With r²SCAN shifted to the HSE06 gap, we obtain for InNa2O12ScSi4 [C2] a refractive index along the c axis at 589 nm of 1.67, a n (E ∥ b, λ = 589 nm) of 1.68 and an index of refraction for 589 nm light polarized perpendicular to the bc-plane of 1.69.

With r²SCAN+rVV10 shifted to the HSE06 gap, we obtain for Br3OY2 [C2/m] a refractive index at 589 nm in a direction 7° from the a axis of 1.29, a n (E ∥ b, λ = 589 nm) of 2.60 and a refractive index (589 nm, nearly ⊥ ab plane) of 2.67.

Calculations on Be2CeCl8Rb [R-3] with r²SCAN+U shifted to the HSE06 gap yield a n_⊥c (λ = 589 nm) of 1.64 and a refractive index along the c axis at 589 nm of 1.65.

Calculations on C3H4N4O2 [P2_1/c] with r²SCAN+rVV10 shifted to the HSE06 gap yield a n (E ∥ b, λ = 589 nm) of 1.54, a refractive index nearly perpendicular to (100) at a wavelength of 589 nm of 1.69 and a refractive index (589 nm, 4° from c) of 1.74.

Calculations on C6H8O2 [C2/m] with r²SCAN+rVV10 shifted to the HSE06 gap yield a refractive index (589 nm, nearly ⊥ ab plane) of 1.62, a n (E ∥ b, λ = 589 nm) of 1.64 and a refractive index at 589 nm in a direction 3° from the a axis of 1.64.

Calculations on Ca4P4Si [P4_2/nmc] with r²SCAN shifted to the HSE06 gap yield a n_⊥c (λ = 589 nm) of 3.44 and a refractive index along the c axis at 589 nm of 3.25.

Calculations on LaO4PrRb2 [P2/m] with r²SCAN shifted to the HSE06 gap yield a n(589 nm, E ⊥ ab) of 1.83, a n (E ∥ b, λ = 589 nm) of 1.92 and a RI at 589 nm (along a) of 1.92.

Calculations on MgNd2O6Ru [P2_1/c] with r²SCAN shifted to the HSE06 gap yield a RI at 589 nm (along a) of 2.00, a n (E ∥ b, λ = 589 nm) of 3.65 and a n(589 nm, E ⊥ ab) of 3.44.

Calculations on CuO14S2Sm2Te2 [P-1] with r²SCAN shifted to the HSE06 gap yield a refractive index (589 nm, 35° from c) of 1.74, a refractive index n at 57° from [010] (λ = 589 nm) of 1.81 and a refractive index at 589 nm in a direction 11° from the a axis of 1.83.

With r²SCAN+rVV10 shifted to the HSE06 gap, we obtain for Ba2HfSSe3 [Immm] a RI at 589 nm (along a) of 2.92, a n (E ∥ b, λ = 589 nm) of 3.01 and a refractive index along the c axis at 589 nm of 2.94.

With r²SCAN shifted to the HSE06 gap, we obtain for ordered Cs0.5K0.5Fe2S3 [Amm2] a RI at 589 nm (along a) of 2.93, a n (E ∥ b, λ = 589 nm) of 2.84 and a refractive index along the c axis at 589 nm of 2.30.

Calculations on Ca3BiP [Pmmn] with r²SCAN+rVV10 shifted to the HSE06 gap yield a RI at 589 nm (along a) of 3.73, a n (E ∥ b, λ = 589 nm) of 3.75 and a refractive index along the c axis at 589 nm of 4.39.